{"formula": "bare monoclinic HfO2(-111)", "case": "Hf atom (in Cl3Hf; bonded to 3 Cl, and to 2 O of the surface) of the adsorbed product of the step HfCl4 → HfCl3* + Cl*, coverage 0.76 per nm²", "xc": "r2SCAN on r2SCAN+rVV10 geometries", "remark": "the product may have lower forms", "ground-state q_Bader(Hf) [e]": 2.44, "Bader charge of Hf with the core hole (hole charge included) [e]": 2.49, "adsorbate's uptake of Bader electrons in response to core ionisation (overstates the charge transfer)": 0.45}
{"formula": "MIM structure with a monoclinic HfO2(010) dielectric and TiN(001) electrodes", "case": "Hf atom (bonded to 5 O at 1.95 to 2.41 Å and 1 N at 2.19 Å; 3.2 Å from the defect's centre; 2.3 Å into the monoclinic HfO2(010) from the electrode's outer plane) at an O vacancy (4.2 Å into the monoclinic HfO2(010) from the electrode's outer plane) in a stack", "xc": "r²SCAN", "remark": "one small model of the interface; the stack has a lower, rebuilt form; atoms move off their sites", "q_Bader(Hf) in the ground state [e]": 2.61, "screening charge (electrons gained) on the core-hole atom in bands within roughly 1 eV of EF": 0.49}
{"formula": "amorphous Si3N4 (NH2: 4.3 nm⁻², NH: 4.3 nm⁻²)", "case": "Hf atom (bonded to 4 F, and to 2 N of the surface) of intact adsorbed HfF4, coverage 0.86 per nm²", "xc": "r2SCAN on r2SCAN+rVV10 geometries", "remark": "one small patch, and a learned potential made the glass; the surface is metastable, as it has a lower form", "ground-state q_Bader(Hf) [e]": 2.71, "Bader charge of Hf with the core hole (hole charge included) [e]": 2.92, "adsorbate's uptake of Bader electrons in response to core ionisation (overstates the charge transfer)": 0.29}
{"formula": "HfZrO4", "sg": "Pc", "case": "interstitial H, polar orthorhombic phase, Hf and Zr in alternate (001) planes, charge +1", "xc": "r²SCAN", "Hf Bader charge (one atom, 2.7 Å from the defect center) [e]": 2.65, "O Bader charge (one atom, 2.7 Å from the defect center) [e]": -1.34, "average Bader charge of 2 Hf atoms 2.8 Å from the defect center [e]": 2.65, "Zr Bader charge (one atom, 2.9 Å from the defect center) [e]": 2.67, "O Bader charge (one atom, 3.0 Å from the defect center) [e]": -1.32, "O Bader charge (one atom, 3.3 Å from the defect center) [e]": -1.32}
{"formula": "Si(100)-(2×1) with the dangling bond of every dimer atom saturated by one H", "case": "Hf atom (in C9H24HfN3; bonded to 3 N, and to Si of the surface) of the adsorbed product of the step Si-H* + Hf(NEtMe)4 → Si-Hf(NEtMe)3* + HNEtMe, coverage 0.85 per nm²", "xc": "r2SCAN on r2SCAN+rVV10 geometries", "remark": "the product may have lower forms", "ground-state q_Bader(Hf) [e]": 2.15, "Bader charge of Hf with the core hole (hole charge included) [e]": 1.99, "adsorbate's uptake of Bader electrons in response to core ionisation (overstates the charge transfer)": 0.43}
{"formula": "amorphous HfO2 capacitor with TaN(001) electrodes and 4.8 excess O atoms per nm²", "case": "Hf atom (bonded to 6 O at 2.03 to 2.19 Å; bonded to the added O; 3.6 Å into the amorphous HfO2 from the electrode's outer plane) at interstitial O (2.2 Å into the amorphous HfO2 from the electrode's outer plane) in a stack", "xc": "r²SCAN", "remark": "one small model of the interface; the stack has a lower, rebuilt form", "q_Bader(Hf) in the ground state [e]": 2.69}